DFT results

We ran PET-OMAD-S (machine-learned potential) on GaB3Sb2As2 (space group Cm) and found that its volume per atom is 18 Å³/atom. We ran MACE-MPA-0 (machine-learned potential) on ZnTi4 (space group I4/mmm) (+2.4% isotropic strain within the (100) plane) (remark: without LO-TO splitting) and found that its highest-frequency Γ mode without LO–TO splitting is 236 cm⁻¹. We ran DFT-HSE06 on Mg2GaSi (space group Amm2) (-1.5% uniaxial strain along [100]) and found that its calculated bandgap energy is 0.0 eV. When AgYNa2I5Br (space group P1) is calculated with DFT-PBEsol (remark: doubtful: the cell and its end members may not have kept one structure), the E_mix (ref. Na2YAgI6 and Na2YAgBr6, both R3) is -6.076 meV per atom. When Hg3SSeTe (space group Imm2) is calculated with DFT-PBEsol, the bulk modulus B is 50 GPa. We ran DFT-PBEsol on Hf3C2N (space group P-3m1) and found that its theoretical density is 13.24 g/cm^3, its average nearest-neighbor distance is 2.270 Å, its length of lattice vector a is 3.238 Å, its c-axis lattice parameter is 7.925 Å and its average distance from the Hf site to its 6 nearest neighbors is 2.289 Å. When GaHg2CuSe3S (space group P1) is calculated with DFT-PBEsol, the volume per atom is 24 Å³/atom. We ran rVV10 on Ge2S3Te (space group P3m1) and found that its formation energy from the elements is -0.2 eV/atom. When Cd4HgSe4Te (space group Imm2) is calculated with PET-OMAD-S (machine-learned potential), the formation energy from the elements is -0.4 eV/atom. When Al2BPAs2 (space group P3m1) (at a pressure of 6 GPa) is calculated with SCAN+rVV10, the calculated minimum direct band gap is 0.838 eV. When ZrHf2N (space group Cmmm) (-1.2% uniaxial strain parallel to [010]) is calculated with DFT-PBEsol, the lowest zone-center optical phonon frequency (negative if imaginary) is 121.0 cm⁻¹. We ran r2SCAN+D3(BJ) on Rh3P3I4Cl2 (space group Cm) and found that its formation energy from the elements is -0.7 eV/atom.